Calculated properties

Calculations on amorphous Se63Ge37 with a learned potential yield a density of 4.204 g/cm³, a number density of 33.04 atoms/nm³ and a mean coordination of 2.739. Calculations on amorphous In56Sn25W19 oxide with r2SCAN with HSE06's shift (remark: a learned potential made the glass) yield a calculated Tauc gap of 3.21 eV and a refractive index at 633 nm of 2.075. With DFT (r2SCAN), we obtain for amorphous HfO2–Al2O3–SiO2 (63.5 mol% HfO2, 17.6 mol% Al2O3, 18.8 mol% SiO2) (remark: a learned potential made the glass) a static dielectric constant of 12.5. Calculations on amorphous CaO–SiO2 (50 mol% CaO, 50 mol% SiO2) with DFT (r2SCAN) (remark: a learned potential made the glass) yield a static dielectric constant of 8.79. With r2SCAN with HSE06's shift, we obtain for amorphous Al2O3–La2O3–HfO2–ZrO2 (29 mol% Al2O3, 23.7 mol% La2O3, 36.6 mol% HfO2, 10.7 mol% ZrO2) (remark: a learned potential made the glass) a calculated Tauc gap of 5.59 eV and a refractive index at 633 nm of 1.967. Calculations on amorphous Si0.56Al0.44O0.98N0.53 with r2SCAN+rVV10 (remark: a learned potential made the glass) yield a density of 2.908 g/cm³, a Young's modulus of 160 GPa, a mean coordination of the cations of 4.17, a mean bond length of 1.754 Å and a formation energy of -2.32 eV/atom. Calculations on amorphous Si₀.₈₈Al₀.₁₂O₀.₂₉₂N₁.₀₉₉ with r2SCAN+rVV10 (remark: a learned potential made the glass) yield a density of 3.040 g/cm³, a Young's modulus of 239 GPa, a mean coordination of the cations of 4.02, a mean bond length of 1.740 Å and a formation energy of -1.45 eV/atom. With DFT (r2SCAN), we obtain for amorphous ZnO–SnO2–SiO2–Ga2O3 (49.5 mol% ZnO, 24.7 mol% SnO2, 18.3 mol% SiO2, 7.5 mol% Ga2O3) (remark: a learned potential made the glass) a static dielectric constant of 10.5. With r2SCAN with HSE06's shift, we obtain for amorphous Sb43Ge10Te47 (remark: a learned potential made the glass) a refractive index at 1550 nm of 5.214. With r2SCAN with HSE06's shift, we obtain for amorphous Sb29Ge8Se53Te10 (remark: a learned potential made the glass) a refractive index at 1550 nm of 3.216. Calculations on amorphous Al2O3–Nb2O5 (53 mol% Al2O3, 47 mol% Nb2O5) with r2SCAN with HSE06's shift (remark: a learned potential made the glass) yield a calculated Tauc gap of 4.38 eV and a refractive index at 633 nm of 1.981. Calculations on amorphous Zr54Si18Sr16Hf12 oxynitride with 32% N with DFT (r2SCAN) (remark: a learned potential made the glass) yield a static dielectric constant of 20.4. With r2SCAN with HSE06's shift, we obtain for amorphous HfO2-ZrO2-SiO2 (molar ratio 41:35:24) (remark: a learned potential made the glass) a calculated Tauc gap of 5.41 eV and a refractive index at 633 nm of 1.992. Calculations on amorphous Nb2O5–PbO–TeO2 (19 mol% Nb2O5, 8.3 mol% PbO, 72.6 mol% TeO2) with r2SCAN with HSE06's shift (remark: a learned potential made the glass) yield a calculated Tauc gap of 3.50 eV and a refractive index at 633 nm of 2.202. With DFT (r2SCAN), we obtain for amorphous HfO2–Al2O3–TiO2 (44.3 mol% HfO2, 19.8 mol% Al2O3, 35.9 mol% TiO2) (remark: a learned potential made the glass) a static dielectric constant of 18.3. Calculations on amorphous HfO2–Al2O3–ZrO2–SiO2 (66.7 mol% HfO2, 11.1 mol% Al2O3, 15.6 mol% ZrO2, 6.7 mol% SiO2) with r2SCAN with HSE06's shift (remark: a learned potential made the glass) yield a calculated Tauc gap of 5.47 eV and a refractive index at 633 nm of 2.006. Calculations on amorphous Al0.51Si0.49O1.16N0.39 with r2SCAN+rVV10 (remark: a learned potential made the glass) yield a density of 2.849 g/cm³, a Young's modulus of 142 GPa, a mean coordination of the cations of 4.20, a mean bond length of 1.751 Å and a formation energy of -2.55 eV/atom. With DFT (r2SCAN), we obtain for amorphous Hf0.69La0.31O1.06N0.52 (remark: a learned potential made the glass) a static dielectric constant of 23.3. Calculations on amorphous Si0.52Al0.48O0.88N0.59 with DFT (r2SCAN) (remark: a learned potential made the glass) yield a static dielectric constant of 8.09. With DFT (r2SCAN), we obtain for amorphous In57Sn43 oxide (remark: a learned potential made the glass) a static dielectric constant of 15.9. With r2SCAN with HSE06's shift, we obtain for amorphous Ge42Se29Te29 (remark: a learned potential made the glass; this method failed a lab check: Tauc gap, between like materials) a calculated Tauc gap of 0.680 eV. Calculations on amorphous Al2O3–P2O5–SiO2–B2O3 (26 mol% Al2O3, 18.7 mol% P2O5, 37.4 mol% SiO2, 17.9 mol% B2O3) with r2SCAN+rVV10 (remark: a learned potential made the glass) yield a density of 2.366 g/cm³, a Young's modulus of 60.0 GPa, a mean coordination of the cations of 3.87, a mean bond length of 1.608 Å and a formation energy of -2.78 eV/atom. With r2SCAN with HSE06's shift, we obtain for amorphous SiO2–CaO–SrO (53 mol% SiO2, 30 mol% CaO, 17 mol% SrO) (remark: a learned potential made the glass) a calculated Tauc gap of 6.15 eV and a refractive index at 633 nm of 1.626. With DFT (r2SCAN), we obtain for amorphous HfO2–Ta2O5–Al2O3–ZrO2 (51.4 mol% HfO2, 21.5 mol% Ta2O5, 17.4 mol% Al2O3, 9.7 mol% ZrO2) (remark: a learned potential made the glass) a static dielectric constant of 15.8.